DFT results

Formula & Symmetry & System & Functional & Remark & S$_{F}$, summed over both spins [Å⁻²] & ⟨v$_{F}$⟩ [×10⁵ m/s] & g(E$_{F}$), electronic density of states per atom at the Fermi level [states/(eV atom)] \\
\hline
Ni$_{5}$Ga$_{3}$ & #65 & with b the longer of the a and b axes & TASK & not checked against measurements & 23.7 & 4.63 & 0.452 \\
Ca$_{2}$MgPt$_{2}$ & #71 & - & r²SCAN + SOC & not checked against measurements & 19.4 & 6.83 & 0.425 \\
L12 PdCu$_{3}$ & - & - & HSE06 & not checked against measurements & 34.9 & 11.2 & 0.279 \\
Cu$_{2}$Al$_{3}$ & #164 & - & r2SCAN & not checked against measurements & 22.0 & 10.9 & 0.191 \\
B1 TiC & - & - & HSE06 & not checked against measurements & 12.9 & 8.83 & 0.0945 \\
Cu3Au-type TaIr$_{3}$ & - & - & r²SCAN + SOC & not checked against measurements & 21.2 & 7.51 & 0.279 \\
B2 NiAl & Pm-3m & - & r²SCAN + SOC & not checked against measurements & 42.0 & 7.88 & 0.397 \\
Heusler Ni$_{2}$ScAl & - & - & r²SCAN + SOC & not checked against measurements & 33.8 & 5.33 & 0.541 \\
face-centered cubic Ir & - & - & r2SCAN & not checked against measurements & 81.9 & 8.87 & 0.862 \\
B19 WIr & Pmma & - & HSE06 & not checked against measurements & 39.3 & 7.87 & 0.508 \\
CaZn$_{5}$ & #191 & - & r²SCAN + SOC & not checked against measurements & 25.4 & 9.70 & 0.307 \\
NbIr & P4/mmm & - & RPBE & not checked against measurements; the lattice has imaginary phonons at 295 K in one or more functionals & 51.4 & 7.00 & 0.821 \\
ZrBe$_{2}$ & #191 & - & LAK & not checked against measurements; the lattice has imaginary phonons at 295 K in one or more functionals & 31.9 & 5.14 & 0.535 \\
C40 TaSi$_{2}$ & - & - & LAK & not checked against measurements & 15.6 & 5.60 & 0.297 \\
D0a MoNi$_{3}$ & - & with b the longer of the a and b axes & PBEsol & not checked against measurements & 30.0 & 3.04 & 0.830 \\
MgZn2-type Cu$_{2}$Cd & - & - & RPBE & not checked against measurements & 31.4 & 9.35 & 0.358 \\
ZrNi$_{2}$Si$_{2}$ & #139 & - & r²SCAN + SOC & not checked against measurements & 31.5 & 5.61 & 0.512 \\
AuGa$_{2}$ & #225 & - & TASK & not checked against measurements & 27.6 & 14.2 & 0.260 \\
LaPt & #63 & - & RPBE & not checked against measurements & 25.8 & 6.09 & 0.729 \\
Li$_{2}$PdGa & #216 & - & PBEsol & not checked against measurements & 37.4 & 9.31 & 0.357 \\
ScRuSi & #62 & - & RPBE & not checked against measurements & 22.2 & 2.72 & 0.936 \\
Pd$_{2}$Be & #139 & - & PBEsol & not checked against measurements & 35.4 & 8.76 & 0.348 \\
Al$_{4}$Ca & #139 & - & PBEsol & not checked against measurements & 17.8 & 7.84 & 0.332 \\
Ni$_{2}$B & #140 & - & LAK & not checked against measurements & 39.4 & 4.04 & 0.574 \\